Compound & Space group & Case & Theory & Remark & Valence band maximum below the vacuum level [eV] & experiment \\
\hline
costibite (CoSSb) & - & (100) facet, 3.6 Å thick film & r²SCAN & - & 4.94 & - \\
S$_{2}$SnSr & P2$_{1}$/c, no. 14 & (010) facet, 17.5 Å thick film & GGA-PBEsol & - & 3.80 & - \\
RbLiS & P4/nmm & (100) surface, 10.9 Å film & GGA-PBE & - & 3.62 & - \\
CdSb & Pbca, no. 61 & (001) facet, 4.3 Å thick film & HSE & - & 4.82 & - \\
zinc-blende CdS & F-43m & (110) surface, 8.4 Å film & LDA & - & 6.23 & CdS (phase not stated): ionisation energy 6.7 eV (single crystal, (110) face, 1x1 surface) \\
ordered Hf$_{0.5}$Ti$_{0.5}$O$_{2}$ & C2/m, no. 12 & (001) facet, 7.2 Å thick film & GGA-PBEsol & - & 6.20 & - \\
matlockite-type BaClF & - & (100) facet, 10.9 Å thick film & PBE0@PBE & - & 7.43 & - \\
As$_{2}$Hf$_{3}$S$_{3}$ & P$\bar{6}$2m, no. 189 & (10$\bar{1}$0) facet, 6.2 Å thick film & PW91 & - & 3.40 & - \\
NaAlSSe & R3m & (11-20) surface, 5.4 Å film & PBE0@PBE & - & 5.59 & - \\
skippenite (Bi2Se2Te) & R-3m & sheet, 3 layers & PBE+D3(BJ) & - & 5.46 & - \\
CsCl-type AuCs & - & (110) facet, 6.2 Å thick film & HSE06@PBE & - & 3.93 & AuCs (Pm-3m): ionisation energy 4 eV (photoemission threshold) \\
4H-SiC & P63mc & (10-10) surface, 10.7 Å film, hydrogen-capped & HSE06@PBE & - & 5.60 & - \\
SiS2 & - & Se substituting for S in a sheet, 1 in 24 & r2SCAN+D3(BJ) & - & 5.68 & - \\
GaInS$_{3}$ & R3c, no. 161 & (11$\bar{2}$0) facet, 9.5 Å thick film & GGA-PBE & - & 6.33 & - \\
GeHg$_{2}$O$_{4}$ & Fddd, no. 70 & two-dimensional structure, 1 monolayer & HSE06@PBE & - & 8.21 & - \\
As$_{2}$Te$_{3}$ & C2/m, no. 12 & two-dimensional structure, 3-layer & r2SCAN+D3(BJ)-ATM & - & 4.83 & - \\
AuGaTe2 & P3m1 & (11-20) surface, 4.4 Å film & optB88-vdW & - & 5.40 & - \\
InSbSe$_{3}$ & - & two-dimensional structure & LAK & - & 5.47 & - \\
wurtzite SZn & - & (11$\bar{2}$0) facet, 3.8 Å thick film & HSE & - & 7.00 & SZn (phase not stated): ionisation energy 7.5 eV \\
ferroelectric LiO$_{3}$Ta & - & (11$\bar{2}$0) facet, 7.7 Å thick film & GGA-PBEsol & - & 7.07 & - \\
ordered In$_{0.5}$Ga$_{0.5}$S & P6$_{3}$mc, no. 186 & two-dimensional structure, 1 monolayer & HSE06+D3(BJ) & doubtful & 7.04 & - \\
Al$_{2}$GaInN$_{4}$ & I$\bar{4}$, no. 82 & (100) facet, 9.2 Å thick film & GGA-PBE & - & 4.75 & - \\
M'-LuO$_{4}$Ta & P2/c, no. 13 & (010) facet, 16.2 Å thick film & GGA-PBE & - & 7.73 & - \\
beta-NaFeO2-type GeN$_{2}$Zn & - & (100) facet, 8.3 Å thick film & PBE+D3(BJ) & - & 5.55 & - \\
SiP & C2/m & sheet, 1 layer & rVV10 & - & 5.92 & - \\
ordered CdSe$_{0.2}$Te$_{0.8}$ & R3m, no. 160 & (010) facet, 4.6 Å thick film & GGA-PBEsol & - & 5.52 & - \\
orthorhombic LaScO3 & Pnma & (001) surface, 8.5 Å film & GGA-PBEsol & - & 5.72 & - \\
zircon-type HfO$_{4}$Si & - & (110) facet, 9.4 Å thick film & HSE06@PBE & - & 9.16 & - \\
Sb$_{2}$Te$_{3}$ & - & two-dimensional structure & r²SCAN & - & 5.13 & - \\
Br$_{2}$NbSe$_{2}$ & P$\bar{1}$, no. 2 & two-dimensional structure, 2-layer & PBE+D3(BJ) & - & 5.12 & - \\
InF3 & R-3c & (11-20) surface, 8.1 Å film & r2SCAN+D4 & - & 10.04 & - \\
BP & - & sheet & GGA-PBE & - & 5.13 & - \\